DFT results

Within r²SCAN+rVV10, CsCuIF in P3m1 is found to have an electron density of states mass of 0.31 m_e, an effective density of conduction states at 300 K of 4.2e+18 per cm³, a distance to the next conduction band of 1.65 eV, a hole mass of 1.2 m_e, a hole density of states mass of 3.6 m_e and an effective density of valence states at 300 K of 1.7e+20 per cm³.